DFT results

Within HSE, CuAlGe2As4 (I-4) is found to have a formation energy of -0.21 eV per atom.